Simulation summary

| crystal | symmetry | case | theory | remark | result |
|---|---|---|---|---|---|
| N on O's site in amorphous In-Zn oxide (In:Zn = 1:5) | - | at an O site originally bonded to Zn at 1.95 Å, Zn at 1.96 Å, Zn at 1.96 Å, Zn at 2.01 Å, Fermi level at the conduction band minimum, against ½N2 and ½O2 | HISS | a learned potential made the glass; not checked against measurements, and a related check on crystals missed; a single hole may be bound too weakly; one site in one model | formation energy in charge state 0 5.03 eV |
| α-cristobalite SiO2(101) with a single-silanol density of 4.9 nm⁻² | - | band of the O-H stretch of hydrogen-bonded OH bonded to Si (one mode per cell) at the reacting site before the step Hf-O-H* + SiH3(NiPr2) → Hf-O-SiH3* + HNiPr2 (earlier: HfCl4 binds at O-H and loses Cl as HCl, then H2O replaces the grafted group's Cl with OH, releasing HCl (three times)), computational cell 1.6 nm² in area | GGA-PBEsol | not checked against measurements; rough, from few k-points | IR intensity per cell summed over both in-plane directions 1700 km/mol |
| amorphous InGaZnO4 of low density (5.53 g/cm³) | - | O atom (bonded to 1 In and 2 Ga at 1.82 to 2.10 Å), defect-free, quenched sample 8 | HSE06 on r²SCAN geometries | such values missed their lab check; a learned potential made the glass | C_Q(¹⁷O) 5.77 MHz |
| H_O (one H on an O site) in amorphous In-Ga-Zn oxide with In:Ga:Zn = 2:1:3 | - | - | DD-PBE0 | a learned potential made the glass; not checked against measurements; leaves out levels buried in the valence band; some of its traps are shallow in r2SCAN, and may ionise in a larger cell | σ of the occupied KS defect level over sites, charge -1 0.37 eV |
| monoclinic HfO2 | P21/c | Si substitutional on Hf, charge-state-specific ground-state geometry | HSE | the supercell may bias an open shell's anisotropy; not checked against measurements | strain derivative of the defect formation energy, dE_f/dε, for biaxial tension in the (001) plane, q = -1, E_F at the VBM -40 meV/%; linear coefficient of E_f(ε) for uniaxial stress in the [100] direction, ε > 0 in tension, charge state -1, ε_F at the VBM -75 meV/% |
| interstitial molecular O2 in amorphous In-Ga-Zn-O with In:Ga:Zn of 1:3:2 | - | site by a void, relaxed structure for q = 0: triplet O2, zero metal coordination on each O | DD-PBE0 | a learned potential made the glass; not checked against measurements, and a related check on crystals missed; one site in one model | transition level (0/2-) below E_c 0.98 eV; acceptor level (0/-) below E_c 1.12 eV; double acceptor level (-/2-) below E_c 0.83 eV |
| amorphous phase of In-Ga-Zn-O with 2:1:1 cation stoichiometry | - | In atom (neighbours O at 2.11, 2.16, 2.21, 2.24, 2.27 and 2.30 Å; nearest metal Zn at 3.17 Å; 4.74 Å from the defect) at an O vacancy holding one H (charge 0; as H on metal; the missing O was bonded to 3 In and 1 Zn; nearest metals In at 1.8 Å, Zn at 2.1 Å, In at 2.2 Å, In at 2.4 Å and Ga at 3.3 Å) | LAK on r²SCAN geometries | not checked against measurements; a learned potential made the glass; it may ionize in a larger cell; the isotropic part lacks core polarization; this form is never the stable one in HSE06 | ¹¹⁵In isotropic hyperfine coupling constant 26.2 MHz; ¹¹⁵In A-tensor principal value (smallest by absolute value) 25.6 MHz; ¹¹⁵In HFCC (intermediate-magnitude principal component) 25.8 MHz; ¹¹⁵In HFCC (largest-magnitude principal component) 27.2 MHz |
| cubic PtAl | P213 | unsupported nanowire of diameter 0.75 nm with its axis along [111], made, 26-atom Al13Pt13 repeat unit, axial transport at 300 K | PBEsol on rescaled r²SCAN geometries | not checked against measurements; partly reconstructed from the ideal cut; very sensitive to the Fermi level | G_ball 1.99 G₀; conductance per unit cross-section in the ballistic limit 0.346 ×10¹⁵ S/m²; specific ballistic conductance (G/A) divided by its bulk value 1.66; (σ/τ)/(σ/τ)_bulk at equal constant τ 0.999 |
| otherwise H-covered Ge(001)-2×1 | - | reaction Cl* + H* → HCl(g) (recombinative desorption; both atoms leave one Ge atom) with both atoms from the first of two neighbouring top atoms that aren't dimerised (GeH-Cl and GeH-H), 2.56 nm² cell | r²SCAN+rVV10 | this method missed its lab check on barriers | activation energy 1.91 eV; reverse barrier height with respect to the products in their adsorbed state 0.62 eV |
| OSG network (SiCOH) of composition Si22C22O33H66 with as many CH3 groups as silicon atoms | - | reaction Si-CH3 + NH3 → Si-NH2 + CH4 of one molecule with one Si-CH3 bond, a single typical 1.84 Å bond between the attacked Si (bound to 3 O, 1 C) and the leaving C (bound to 3 H, 1 Si, angles to the bond 109°, 111°, 113°) | PBE0-D3(BJ) on r²SCAN+rVV10 geometries | not checked against measurements; the glass is a bond-switching model; other bonds change too | energy of the pre-reaction complex relative to the gas-phase molecule and the bare glass 0.38 eV |
| wet-etch step in which aqueous HF2⁻ and NH4⁺ together break the Si-O bond of the SiO2 model Si(OH)F2-OSiH3 | - | 1 M pre-complexed etchant, +3 explicit H2O, associative route, alternative to the lowest route found | ωB97M-V/C-PCM//B3LYP-D4 | this method missed its lab check | effective activation Gibbs energy at 25 °C (maximum rise above the lowest preceding minimum, reactants included) 43.4 kJ/mol |
| oxidative addition reaction Co(CH2CHCH2)(CO)2 + H2O → CoH(CH2CHCH2)(OH)(CO)2 in the gas phase | - | - | ωB97X-D3(BJ) | a species has a lower, rearranged form | ΔS_rxn at 298 K and 1 bar -155.2 J/(mol K); vibrational zero-point term in Δ_rH 4.8 kJ/mol |
| a-AlF3 | - | ligand transfer F* + Si(CH3)4 → CH3* + SiF(CH3)3, which hands CH3 to a top Al atom (originally bonded to 5 F), periodic surface cell, 1.39 nm² in area | r²SCAN+rVV10 | not checked against measurements; one site of one small amorphous model | E_ads before reaction (negative = bound) -0.70 eV; ΔE_rxn (separated reactants → separated products) 0.25 eV; energy change from the separated reactants to the products as adsorbed, desorption not included -0.09 eV; product desorption energy 0.34 eV |
| the gas-phase dissociative ionization e⁻ + Zr(NEtMe)4 → Zr(NEtMe)3 + NEtMe⁺ (rearranged) + 2 e⁻ | - | - | ωB97M-V//ωB97X-D3(BJ) | not checked against measurements | reaction threshold energy from thermochemistry at 0 K 9.04 eV |
| reaction Ru(PhEt)(chd)(g) + 28 H2O(g) → Ru(s) + 14 CO2(g) + 37 H2(g) | - | PhEt: ethylbenzene, chd: 1,3-cyclohexadiene | CCSD(T) with measured sublimation enthalpies | - | ΔH_298K for the reaction 11.97 eV |
| cubic Rh | Fm-3m | P in an interstitial position, PH3/H2 atmosphere at 1 bar per gas, in the absence of compound formation | PBEsol on rescaled r²SCAN geometries | not checked against measurements | common logarithm of the equilibrium P-to-host atom ratio in solid solution at 100 °C -11.4; common logarithm of the equilibrium P-to-host atom ratio in solid solution at 400 °C -6.2; common logarithm of the equilibrium P-to-host atom ratio in solid solution at 800 °C -3.6 |
| ZrO2 (Pca2₁) doped with Ti at 6.25% of the cation sublattice | - | (111) film, +3% biaxial strain, Zr30Ti2O64 SQS cell, homogeneous polarization switching with polar and spacer layers interchanged | HSE06 on r²SCAN+rVV10 geometries | the polar phase is strongly distorted; another path to the same state is lower | calculated E_gap (at the transition state) 5.14 eV |
| zinc-blende AlAs | F-43m | Gd substitutional on Al | DD-RSH-CAM | a charge may not be stable | highest stable charge state 2 e; lowest value of q among the stable charge states 0.00 e |
| bare Mo(110) versus amorphous SiO2 with 4.1 OH per nm² | - | initial uptake of tricarbonyl(cycloheptatriene)molybdenum after the inhibitor aniline (100 Pa; a full layer wherever it stays), precursor at 10 Pa | transition-state theory on r²SCAN+rVV10 (no better than guessing on published processes) | this method missed its lab check on sticking probabilities; first steps on ideal surfaces, not a film's selectivity; one patch of a glass that a learned potential made; the limits are for a further step that takes 1 s or no time; the slab has a lower form; this approach missed its lab check on selectivity; uptake on Mo(110) is rough; uptake on SiO2 may be too low | lower limit of log_10[R_uptake(Mo(110))/R_uptake(SiO2)] at 250 °C -13.2; lower limit of log_10[R_uptake(Mo(110))/R_uptake(SiO2)] at 350 °C -11.8; upper limit of the common logarithm of the uptake rate on Mo(110) divided by that on SiO2, 250 °C -10.5; upper limit of the common logarithm of the uptake rate on Mo(110) divided by that on SiO2, 350 °C -7.5 |
| gas-phase reaction In(NEtMe)3 + NH3 → In(NH2)(NEtMe)2 + HNEtMe | - | - | CCSD(T)//PBE0-D3(BJ) | not checked against measurements; the saddle lies below the separated products; the reactants first form a complex; the barrier from the reactants' complex may be much higher | Δ‡H (one step, 298 K, from separated reactants) -30.2 kJ/mol |
| wurtzite GaN (11-20) slab model (space group P63mc, 5 cation layers, no substrate) | - | unpassivated | r²SCAN+rVV10 | not checked against measurements | layer-averaged bond length for cation layer 1 (layer 1 outermost, both faces averaged) 1.869 Å; layer-averaged bond length for cation layer 2 (layer 1 outermost, both faces averaged) 1.945 Å; layer-averaged bond length for cation layer 3 (layer 1 outermost, both faces averaged) 1.961 Å |
| monoclinic As2Se3 | C2/m | H in an interstitial position | r²SCAN+rVV10 | - | Bader charge of the H atom in charge state +1 -0.03 e; Bader charge of the H atom in charge state -1 -0.03 e |
| TiN | Fm-3m | interstitial Mo | r²SCAN | - | q_Bader(Mo) 0.70 e; local magnetic moment on Mo 0.0 μ_B; defect relaxation volume 25.2 Å^3; closest Mo-N contact 1.95 Å; closest Mo-Ti contact 2.09 Å |
| Ge (Fd-3m) doped with 1.56 at.% substitutional P (6.8×10²⁰ cm⁻³) | - | non-SOC calculation, ordered array of neutral impurities, host at its undoped r2SCAN lattice constants, conduction band edge defined at L | LAK on r²SCAN geometries | not checked against measurements | doping-induced valence band edge shift (aligned at the host cores) -0.067 eV; Bloch character retained by the valence band edge 99 %; P character at the top of the valence band 1.2 %; doping-induced conduction band edge shift (aligned at the host cores) -0.098 eV; band-unfolding weight of the CBM state 96 %; atom-projected weight of P at the conduction band edge E_C 2.7 % |
| amorphous ternary oxide containing indium and zinc in a mole ratio of 5 to 1 | - | O atom (bonded to 4 In at 2.15 to 2.34 Å), pristine, quenched model 2 | r²SCAN | such values missed their lab check; a learned potential made the glass | C_Q(¹⁷O) 3.28 MHz; quadrupole asymmetry parameter η 0.35 |
| otherwise H-terminated 4H-SiC(000-1) with bilayer steps | - | reaction F* + H* → HF(g) (recombinative desorption) at an atom of a step's edge and the lower terrace's nearest (Si-F and C-H), slab model with a 2.62 nm² lateral cell | r²SCAN+rVV10 | the saddle may be that of another motion | d(F–H) at the TS (bond formed) 0.95 Å; R(C-H) in the transition-state geometry, bond broken 3.70 Å; R(Si-F) in the transition-state geometry, bond broken 2.01 Å; lower bound on ν‡ (imaginary mode, absolute value) 342 cm^-1 |
| gas-phase reaction CoCp(CO) + Si(OH)2(OSiH3)2 → CoH(OSi(OH)(OSiH3)2)Cp(CO) | - | second reactant: a molecular model of a geminal silanol; surface modeled: silica | transition-state theory with Eckart tunneling on ωB97M-V//ωB97X-D3(BJ) | not checked against measurements; needs a change of spin, so may be far slower | log10 of the fraction of collisions leading to reaction at 100 °C (singlet path, high-pressure limit) -19.4; log10 of the fraction of collisions leading to reaction at 200 °C (singlet path, high-pressure limit) -17.1; log10 of the fraction of collisions leading to reaction at 300 °C (singlet path, high-pressure limit) -15.5; log10 of the fraction of collisions leading to reaction at 400 °C (singlet path, high-pressure limit) -14.4 |
| β-Si3N4(0001) with 6.0 OH and 6.0 NH per nm², carrying the product of O-H* + Ru(EtCp)2 → O-Ru(EtCp)* + EtCpH | - | reaction Ru(EtCp)* + H2 → RuH* + EtCpH, 1.50 nm² of surface per supercell | HSE06-D3(BJ)//r²SCAN+rVV10 | not checked against measurements; a structure isn't fully relaxed; the slab has a lower form | ΔE_rxn (separated reactants → separated products) 3.36 eV; desorption energy of the gaseous by-product 3.20 eV |
| the gas-phase dissociation RhMe(CO) → RhMe + CO | - | - | B2GP-PLYP-D3(BJ)//ωB97X-D3(BJ) | not checked against measurements; a ground state's spin is unsure | BDE(0 K) 2.37 eV |
| aqueous cleavage of the Si-O bond of Si(CH3)3-OSiH3 (a cluster model of a low-k organosilicate) by HO2⁻ (keeping its O-O bond) | - | 3 added explicit waters, c(etchant) = 1 mol/L, along the associative path | PBE0-D3(BJ)/SMD//B3LYP-D4 | this method missed its lab check | effective activation Gibbs energy at 25 °C (maximum rise above the lowest preceding minimum, reactants included) 68.5 kJ/mol; log10 of the Eyring rate constant per bond (s⁻¹) at 25 °C and 1 M etchant 0.8 |
| the reaction 2 MoOF4(g) + 3/2 N2H4(g) → Mo(s) + MoO2F2(g) + 3/2 N2(g) + 6 HF(g) | - | - | optB88-vdW//rev-vdW-DF2 | this method missed its lab check, putting depositions too far uphill | electronic energy change of the reaction, ΔE 2.01 eV; thermodynamic driving force as ΔG of reaction at 200 °C, each gas at 1 bar -1.66 eV; thermodynamic driving force as ΔG of reaction at 300 °C, each gas at 1 bar -2.35 eV; thermodynamic driving force as ΔG of reaction at 400 °C, each gas at 1 bar -3.04 eV |
| single Ir adatom on a MoSe2 monolayer | - | before reaction with the surface | rev-vdW-DF2 | the same calculation in r2SCAN+rVV10 missed its lab check; rests on an intact structure that is metastable against reacting with the surface | energy released on adsorbing a free atom from vacuum (positive if exothermic) 3.15 eV |